DFT results

| Compound | Symmetry | System | Functional | Theoretical band gap [eV] |
|---|---|---|---|---|
| Zr3TiTa6Si8 | P1 | - | hybrid DFT (HSE06) | 0.00 |
| Mg2HfBiO6 | R3 | -1.2% biaxial strain in the (0001) plane | DFT (LDA) | 0.00 |
| Al6GaN4As3 | R3m | - | hybrid DFT (HSE06) | 0.00 |
| rhodium diantimonide | P21/c | -1.2% uniaxial strain along [100] | N12 | 0.00 |